formula; case; theory; remark; result
dicobalt hexacarbonyl tert-butylacetylene adsorbed on Si(111), with one Cl on each top Si atom; molecularly adsorbed at 0.87 per nm²; ωB97M-V//r2SCAN+rVV10; not checked against measurements; adsorption energy (negative if bound) -0.81 eV
NF3 adsorbed on bare In0.5Ga0.5As(110); coverage 0.69 per nm², intact; RPBE-D3//r2SCAN+rVV10; "the same calculation in r2SCAN+rVV10 missed its lab check; the alloy is an ordered stand-in; at best metastable, as a reacted form is lower in r2SCAN+rVV10"; adsorption energy (negative if bound) -0.07 eV
CH3C(O)CHCCH2 on the mixed aluminum/ruthenium-terminated RuAl (110) surface; -; optB88-vdW//rev-vdW-DF2; the same calculation in rev-vdW-DF2 missed its lab check; "adsorption energy (negative if bound) -3.17 eV; formation energy (against CH4(g), H2O(g) and H2(g)) 3.97 eV"
CH3 on Mo(321) in the presence of preadsorbed acac (1.8 ligands/nm²); 1.67 nm² cell, acac: acetylacetonate; optB88-vdW//rev-vdW-DF2; "the same calculation in rev-vdW-DF2 missed its lab check on clean surfaces; the layer has a lower arrangement that the search missed"; adsorption energy (negative if bound) -2.75 eV
NO on Rh(100); -; rev-vdW-DF2; this method missed its lab check; "adsorption energy (negative if bound) -2.74 eV; formation energy (against NH3(g), H2O(g) and H2(g)) 1.47 eV"
Si2H6 on Si-terminated tetragonal WSi2(112) at an initial Si adatom coverage of 14.5 × 10¹⁴ cm⁻²; periodic surface cell of 1.24 square nanometres; optB88-vdW//rev-vdW-DF2; "the same calculation in rev-vdW-DF2 missed its lab check on clean surfaces; the surface itself rearranges; the layer rearranges into a lower form than its reference; an adsorbed state may be short-lived; the search may have missed a lower arrangement of the layer"; "adsorption energy (negative if bound) -0.74 eV; change in adsorption energy from the clean surface (positive if weaker) -0.27 eV"
aniline adsorbed on α-cristobalite SiO2(101) with 4.9 NH2 per nm²; coverage 0.61 per nm², intact; r2SCAN+rVV10; "not checked against measurements; the surface is metastable, as it has a lower form"; adsorption energy (negative if bound) -0.74 eV
EtOH adsorbed on AlN(0001), with OH on three in four of the top Al atoms and H2O on the rest; coverage 1.00 per nm², intact; ωB97M-V//r2SCAN+rVV10; "not checked against measurements; the slab has an unscreened polarization field; the surface is metastable, as it has a lower form"; adsorption energy (negative if bound) -0.72 eV
MeCp-precovered Ru(0001) (1.9 ligands/nm²) with adsorbed N2H4; periodic surface cell of 1.59 square nanometres; rev-vdW-DF2; this method missed its lab check on clean surfaces; adsorption energy (negative if bound) -1.13 eV
CoCp2 adsorbed on hydroxylated wurtzite ZnO(0001), with 5.6 bridging OH per nm²; molecularly adsorbed at 0.92 per nm²; r2SCAN+rVV10; "not checked against measurements; the slab has an unscreened polarization field; at best metastable, as a reacted form is lower in r2SCAN+rVV10"; adsorption energy (negative if bound) -0.77 eV
acetone adsorbed on bare monoclinic ZrO2(-111); coverage 0.75 per nm², intact; RPBE-D3//r2SCAN+rVV10; a bond of the surface opens; adsorption energy (negative if bound) -1.13 eV
dicobalt hexacarbonyl tert-butylacetylene adsorbed on bare Ir(111); coverage 0.63 per nm², intact; rev-vdW-DF2; "the same calculation in r2SCAN+rVV10 missed its lab check; partly dissociated, with a bond stretched by over 18%; at best metastable, as a reacted form is lower in r2SCAN+rVV10"; adsorption energy (negative if bound) -5.21 eV
Ti(NMe2)4 adsorbed on Ge(100)-(2×1), with one H on each dimer atom; molecularly adsorbed at 0.78 per nm²; HSE06-D3//r2SCAN+rVV10; not checked against measurements; adsorption energy (negative if bound) -0.80 eV
MoO2Cl2 adsorbed on GaN(10-10), with one NH2 on each top Ga and one H on each top N; coverage 1.01 per nm², intact; HSE06-D3//r2SCAN+rVV10; not checked against measurements; adsorption energy (negative if bound) -1.91 eV
SiH2I2 adsorbed on Si-terminated IrSi(011) (axes b < a < c) precovered with 8.9 Cl per nm²; 1.57 nm² cell; RPBE//rev-vdW-DF2; "the same calculation in rev-vdW-DF2 missed its lab check on clean surfaces; it may split as it lands"; adsorption energy (negative if bound) 0.23 eV
acetylacetone (enol) adsorbed on fluorinated MgO(111), with 13.1 bridging F per nm²; coverage 1.09 per nm², intact; HSE06-D3//r2SCAN+rVV10; not checked against measurements; adsorption energy (negative if bound) -0.62 eV